With PET-OMat-S (machine-learned potential), we obtain for Ti2Mo2AgCu3 [P4mm] a ΔEf of 0.13 eV/atom.
With PET-OMat-S (machine-learned potential), we obtain for KAgCl3 (potassium silver chloride) [R-3c, no. 167] a ΔEf of -1.21 eV/atom.
With DFT (LDA), we obtain for C5H5N3Te [P-1, no. 2] (remark: doubtful: it includes the strain energy of another functional's geometry) a ΔEf of 0.01 eV/atom.
With DFT (r2SCAN), we obtain for TaMoSi3C5 [P3m1, no. 156] a ΔEf of -0.05 eV/atom.
Calculations on CuPbSiP3 [Cm, no. 8] with OFR2 (remark: doubtful: it includes the strain energy of another functional's geometry) yield a ΔEf of -0.01 eV/atom.
Calculations on In2Ga2Se3Te3 [P2/m] with optB88-vdW (remark: doubtful: it includes the strain energy of another functional's geometry) yield a ΔEf of -0.31 eV/atom.
With DFT (r2SCAN), we obtain for In2Hf2O7 [C2/m] a ΔEf of -2.73 eV/atom.
Calculations on Ca4Ir4Si3Ge [R3] with MACE-MPA-0 (machine-learned potential) yield a ΔEf of -0.74 eV/atom.
Calculations on InNi5 intermetallic [P-62m, no. 189] with DFT (PBEsol) yield a ΔEf of -0.02 eV/atom.
With DFT (PBEsol), we obtain for TaRhAu intermetallic [I4mm, no. 107] a ΔEf of -0.37 eV/atom.
With HSE06+D3(BJ), we obtain for Ti2ZrSeTe5 [P3m1, no. 156] (remark: doubtful: it includes the strain energy of another functional's geometry) a ΔEf of -0.94 eV/atom.
With PET-MAD-S 1.6 (machine-learned potential), we obtain for Be8HfZr3 intermetallic [Fmmm, no. 69] a ΔEf of -0.20 eV/atom.
Calculations on LaAlGeN2O2 [P3m1, no. 156] with DFT (r2SCAN) yield a ΔEf of -1.31 eV/atom.
With hybrid DFT (HSE06), we obtain for La2Co4MgZn intermetallic [Amm2, no. 38] (remark: doubtful) a ΔEf of 0.00 eV/atom.
Calculations on TiTa2GeC4 [R3m] with DFT (r2SCAN) yield a ΔEf of -0.26 eV/atom.
With DFT (PBEsol), we obtain for Hf2CrRh intermetallic [P4/mmm, no. 123] a ΔEf of -0.44 eV/atom.
With r2SCAN-L, we obtain for Ca2AgCuAs2 [P-6m2] (remark: doubtful: it includes the strain energy of another functional's geometry) a ΔEf of -0.81 eV/atom.
With DFT (r2SCAN), we obtain for Li2GeO3 [Cmc21] a ΔEf of -2.18 eV/atom.
Calculations on ZrPtS3Se [Pm, no. 6] with vdW-DF-cx yield a ΔEf of -1.06 eV/atom.
With PET-OMat-S (machine-learned potential), we obtain for La4InSnGe4 (lanthanum indium tin germanide) [P4/m, no. 83] a ΔEf of -0.80 eV/atom.
With DFT (r2SCAN), we obtain for HfRh5 intermetallic [Cmmm, no. 65] a ΔEf of -0.49 eV/atom.
With TPSS, we obtain for Sn5Se4Te [I4/mmm, no. 139] a ΔEf of -0.44 eV/atom.
Calculations on Mg4ZnCdO6 (magnesium zinc cadmium oxide) [C2, no. 5] with MACE-MPA-0 (machine-learned potential) yield a ΔEf of -2.28 eV/atom.
With hybrid DFT (HSE06), we obtain for Na2Nb2Se3Te [P3m1, no. 156] a ΔEf of -1.06 eV/atom.